{"compound": "As1 In6 N5", "space_group": "Cm", "method": "DFT (PBEsol)", "density of states N(E) averaged over approximately E_F ± 0.4 eV [states/eV per atom]": 0.064}
{"compound": "Bi2 Ge1 Te4", "system": "ultrathin sheet, in-plane strain: +2%, biaxial", "method": "DFT (r2SCAN)", "calculated minimum direct band gap [eV]": 0.678}